DFT results

α-quartz silica in P3221, No. 154, K in an interstitial position neighboring Ga incorporated on the Si sublattice, in its lowest form at each charge
functional: r²SCAN
remark: not checked against measurements
trap level E_t − E_v (+1/0): 0.03 eV

ALD surface step H2O* + F* → HF* + OH* on Mo(321) with 10.8 nm⁻² of preadsorbed F, 1.11 nm² cell
functional: harmonic transition-state theory on optB88-vdW//rev-vdW-DF2
remark: the same calculation in rev-vdW-DF2 missed its lab check on clean surfaces' barriers
log10 of the site-normalized forward rate constant in s⁻¹ at unit coverages, 200 °C: 9.1
log10 of the site-normalized forward rate constant in s⁻¹ at unit coverages, 300 °C: 9.4
log10 of the site-normalized forward rate constant in s⁻¹ at unit coverages, 400 °C: 9.7
log10 of the backward rate constant in site⁻¹ s⁻¹ at 300 °C and unit coverages: 8.6

clean β-Ga2O3(010) surface, surface Ga atom (bonded to 3 O, and to Cl of the adsorbate; 0.3 Å below the adsorbate-free surface's top heavy atom; one of 5 alike) beside reacted TaCl5 (split into Cl4Ta (on Ga and O) and Cl (on Ga)), coverage 0.73 per nm²
functional: HSE06 ΔSCF on r2SCAN+rVV10 geometries
remark: its lab check passed, but had no case like this; the surface is metastable, as it has a lower form; its calibration, in a metal, may not carry over; other products may be lower
Ga 2p3/2 BE (vs. E_vac of the adsorbate-free surface, one-point calibration to experiment): 1123.48 eV

beta-silicon nitride, Nb incorporated on the Si sublattice, charge 0, spin 1/2, about Cs symmetry, nucleus: Si with 4 N at 1.69 to 1.74 Å, 3.03 Å from the atom with the most spin, mean of 2 alike
functional: r2SCAN on HSE06 geometries
remark: the isotropic part lacks core polarization
Fermi-contact hyperfine coupling a for silicon-29: -39.3 MHz
anisotropic ²⁹Si hyperfine constant b (A∥ = a + 2b): -2.43 MHz

HfO2(-111) (monoclinic, clean surface), C atom (bonded to O, and to Hf of the surface) of intact adsorbed CO, coverage 0.76 per nm²
functional: PBEsol ΔSCF on r2SCAN+rVV10 geometries
remark: not checked against measurements; less sure, as electrons probably drifted into a level that the hole pulls down
C 1s core-electron binding energy shift (ΔCEBE) relative to C bound to O in an isolated CO molecule: -2.65 eV

bare TiO2(110) in the rutile structure, ordered monolayer of the thiol C11H25NS (R-SH → RS* + H*, R = 11-aminoundecyl, H* on a surface anion), 3.49 molecules per nm², 2 per cell
functional: r2SCAN+rVV10 on rev-vdW-DF2 geometries
remark: this kind of calculation missed its lab check; sensitive to the slab's thickness; such changes were mostly too negative; protons moved, so the layer isn't quite the equation's product
work function change upon coating (vacuum level shift, no band bending): -1.33 eV

alpha-Al2O3 in R-3c, Ge on Al's site next to N on O's site, in its lowest form at each charge
functional: HSE
remark: the supercell may bias an open shell's anisotropy; not checked against measurements
(+1/0) charge transition level above the VBM at -1.5% hydrostatic volume change: 1.953 eV
(+1/0) charge transition level above the VBM at +1.5% hydrostatic volume change: 1.979 eV
CTL (+1/0) referenced to the valence band edge, -2% in-plane biaxial strain on (001): 1.888 eV
CTL (+1/0) referenced to the valence band edge, +2% in-plane biaxial strain on (001): 1.850 eV
thermodynamic transition level (+1/0) relative to the valence band maximum, uniaxial stress along [100] giving -1% strain, energetically preferred orientation: 1.951 eV
thermodynamic transition level (+1/0) relative to the valence band maximum, uniaxial stress along [100] giving +1% strain, energetically preferred orientation: 1.954 eV

monoclinic zirconia in P21/c, No. 14, Ga incorporated on the Zr sublattice neighboring F incorporated on the O sublattice, charge -1, spin 1/2, on the O site with 3 Zr at a mean 2.09 Å, about C1 symmetry
functional: DD-PBE0 on HSE06 geometries
remark: this charge is never the stable one
integrated spin density summed over all F sites: 0.05 electrons
integrated spin density summed over all Ga sites: 0.48 electrons
integrated spin density summed over all O sites: 0.34 electrons
integrated spin density summed over all Zr sites: 0.13 electrons

Ge at the Σ9 (221)[1-10] symmetric tilt grain boundary in fcc Rh, most stable site, one solute atom per 0.87 nm²
functional: r²SCAN
distance between the germanium solute and its closest rhodium neighbor: 2.45 Å
QTAIM charge of the Ge solute: 0.44 e
germanium solute atomic volume from Voronoi analysis: 13.6 Å³

gas-phase protolysis Ni(CH2CHCH2)Cp + HN(CH3)2 → Ni(N(CH3)2)Cp + CH3CHCH2
functional: transition-state theory with Eckart tunneling on r2SCAN-D4//ωB97X-D3(BJ)
remark: the same calculation in ωB97M-V missed its lab check on rates; needs a change of spin, so may be far slower
log10(k_∞/cm³ molecule⁻¹ s⁻¹) at 100 °C on the triplet surface: -26.5
log10(k_∞/cm³ molecule⁻¹ s⁻¹) at 200 °C on the triplet surface: -23.8
log10(k_∞/cm³ molecule⁻¹ s⁻¹) at 300 °C on the triplet surface: -22.0
log10(k_∞/cm³ molecule⁻¹ s⁻¹) at 400 °C on the triplet surface: -20.7

GaN(10-10) with one OH on each top Ga and one H on each top N, after 6.1 OH per nm² are replaced by Cl, 0.99 nm² cell
functional: r2SCAN+rVV10
n_bb,broken per simulation cell: 0

initially clean Cu(110) with 8.4 S atoms added per nm², recoil ejection of S from the surface, kick along the outward normal to the S atom, which has 4 S-Cu bonds to the surface and is outermost, 0.72 nm² cell at 0 K
functional: r²SCAN
mean length of its S-Cu bonds to the surface before the kick: 2.27 Å
atoms-in-molecules (AIM) charge on the kicked S before the impulse: -0.64 e
avg. Bader charge (bonded Cu neighbors, pre-kick): 0.37 e

CH2 coadsorbed with acac on Ir(111) (acac preadsorbed at 3.1 nm⁻²), 1.61 nm² cell, acac: acetylacetonate
functional: optB88-vdW//rev-vdW-DF2
remark: the same calculation in rev-vdW-DF2 missed its lab check on clean surfaces; the layer rearranges into a lower form than its reference; an adsorbed state may be short-lived; the layer has a lower arrangement that the search missed; the search may have missed a lower arrangement of the layer; the clean surface's cell may differ in width
change in E_ads with respect to the pristine surface (positive = less strongly bound): 0.39 eV

SiH2I2 adsorbed on the chlorine-terminated Si0.5Ge0.5(100) surface with a (2×1) dimer reconstruction and a single Cl on each dimer atom, coverage 0.82 per nm², reacted: split into SiH2ClI (with Cl from the surface, unbound) and I (on Ge), 1 I-Si bond opened
functional: rev-vdW-DF2//r2SCAN+rVV10
remark: not checked against measurements; one random arrangement of the alloy; other products may be lower
reactive chemisorption energy, gas-phase reference (negative = exothermic): -0.66 eV